L21 MnAu2Al, (110) slab, 4.5-Å-thick slab; PBE; magnetic moment 1.1 μB/atom
MnNbP2 (manganese niobium phosphide) (P-3m1); PBEsol; magnetic moment 0.4 μB/atom
KFe2As2 (potassium iron arsenide) (I4/mmm), (101) slab, 7.1-Å-thick slab; AM05; magnetic moment 0.6 μB/atom
Mn2P2As3BrCl2 (Cm); HSE06; magnetic moment 0.9 μB/atom
Ba4Ru2TaNbO12 (I4/mmm); r²SCAN; magnetic moment 0.1 μB/atom
NiFe (R-3m), (10-10) surface, 5.0 Å film; PBE; magnetic moment 1.8 μB/atom
CsTiBr3 (cesium titanium bromide) (P6_3/mmc); optB88-vdW; magnetic moment 0.3 μB/atom
FeCo2 (P-3m1), (0001) surface, 12.3 Å film; PBE; magnetic moment 2.0 μB/atom
CoPt, (11-20) film, about 8 Å thick ({110} on the underlying cubic axes), with Fe for the outermost Co; PBE; magnetic moment 1.3 μB/atom
L12 AlFe3 (Pm-3m), (111) slab, 8.3-Å-thick slab; LDA; magnetic moment 1.8 μB/atom
Co-Al compound Co2Al (P-3m1), (11-20) slab, 4.0-Å-thick slab; PBEsol; magnetic moment 0.8 μB/atom
Co3IrC (cobalt iridium carbide) (Pm-3m); PBE; magnetic moment 0.9 μB/atom
Fe-Co-Al compound Fe2CoAl (P4/mmm), (110) slab, 7.7-Å-thick slab; PBEsol; magnetic moment 1.5 μB/atom
FeB (Cmcm), (001) surface, 7.4 Å film; PBE; magnetic moment 0.7 μB/atom
Mn-Fe-Sn compound Mn2FeSn (Ama2), (100) slab, 6.3-Å-thick slab; RPBE; magnetic moment 2.2 μB/atom
Co-Cu compound Co2Cu (P-3m1), (10-10) slab, 6.4-Å-thick slab; PBEsol; magnetic moment 1.1 μB/atom